DFT results

1. bixbyite indium oxide in Ia-3, cubic, B in an interstitial position (B_i), charge +3, no free-carrier scattering, 1e20 defects/cm³: HSE06 (partly with r2SCAN force constants) + T-matrix and Boltzmann transport (remark: the same calculation in r2SCAN missed its lab check on dopants that give free carriers; the defect's scattering is probably a little low) lattice thermal conductivity suppression (1 − κ_L/κ_L,0) at room temperature 26 %, increase in thermal resistivity at room temperature 27 m K/kW
2. 3C-SiC in F-43m, I on C's site, charge +3, no free-carrier scattering, 1e20 defects/cm³: PBEsol (partly with r2SCAN force constants) + T-matrix and Boltzmann transport (remark: the same calculation in r2SCAN missed its lab check on dopants that give free carriers; the defect's scattering is probably a little low; may not be converged in the phonon mesh; from a small supercell, whose images affect the defect strongly) lattice thermal conductivity suppression (1 − κ_L/κ_L,0) at room temperature 67 %, increase in thermal resistivity at room temperature 4.3 m K/kW